nitrogen at a Σ3 (112)[11̄0] symmetrical tilt grain boundary in face-centered cubic iridium, 1.38 at/nm² of solute
functional: DFT (PBEsol)
remark: the same calculation in r2SCAN missed its lab check
solute segregation energy from its most stable site in bulk Ir to the most favourable segregation site (negative for exothermic segregation): -0.83 eV

H diffusion along the coherent interface of Ir(111) with Ru(0001), surface cell ratio 1:1, misorientation 0°, Ru strain ε1 = 0.5%, ε2 = 0.5%
functional: DFT (PBEsol)
remark: the same calculation in r2SCAN missed its lab check; an idealized interface; the defect probably lies lower away from the interface
ΔE_seg (reference: most stable solute site in bulk Ir, negative = segregation favored): -0.35 eV